## Ba₂LaO₆Ru (P1̄), Ba-site Sr (Sr_Ba), on 1 of 6 sublattice sites
OFR2 results
remark: not the ground state
computed maximum gap around the Fermi energy: 0.394 eV
computed energy gap between occupied and unoccupied states: 0.394 eV

## Pt2BiSb (P-6m2), neutral Pt vacancy, 32-atom cell, from the pure elements
DFT-r2SCAN results
formation energy E_f: 0.52 eV

## GeMnPt (112̄0) (P6̄m2), d_slab = 10.6 Å
MACE-MPA-0 (machine-learned potential) results
specific surface energy: 1.26 J/m^2

## Hf₄PSi (101) (P4/mcc), d_slab = 6.0 Å
DFT-HSE06 results
DOS within ~0.2 eV of E_F: 0.445 states/eV per atom

## Mo₂TaTi (P4/mmm), Ta-site Zr (Zr_Ta), on 1 of 8 sublattice sites
mBEEF results
remark: doubtful: it includes the strain energy of another functional's geometry
energy of substitution: 0.76 eV

## In₂ScZr₉ (P4/mmm)
DFT-r2SCAN results
DOS within ~0.4 eV of E_F: 1.046 states/eV per atom

## AlCuTi₆ (P6̄m2), neutral antisite Al on the Ti sublattice (Al_Ti) (site 1 of 2), 24-atom cell, μ_i = μ_i(pure element)
DFT-r2SCAN results
formation energy E_f: -0.51 eV

## Pt2Pd2Ni5 (C2/m), (001) surface, 11.0 Å film
DFT-HSE06 results
DOS within ~0.2 eV of E_F: 0.285 states/eV per atom
spin polarization around the Fermi energy: -20.75 %
max. atomic spin moment m_s: 1.383 Bohr magnetons